## α-cristobalite SiO2(101) with a single-silanol density of 4.9 nm⁻², reaction O-SiH3* + NH2 → O-SiH2* + NH3 (hydrogen abstraction by a radical; following O-H* + SiH3(NiPr2) → O-SiH3* + HNiPr2; the grafted Si is bonded to one O of the surface), cell area 1.63 nm²
r2SCAN+rVV10 results
remark: charges from the smooth valence density
Bader charge on the reacting Si atom in the transition state: 2.69 e
Bader charge on the reacting H atom in the transition state: -0.44 e
Bader charge on the reacting N atom in the transition state: -0.99 e